* ZrHfO4 (space group I-4m2), Bi substituting for Hf, 1 in 5: GGA-PBE net spin magnetisation per cell 1 μ_B, maximum site-projected spin moment 0.116 μ_B
* Cu₆Ag (001) surface (space group C2/m, No. 12), 11.5 Å thick film: EAM (force field) surface energy σ 1.65 J m-2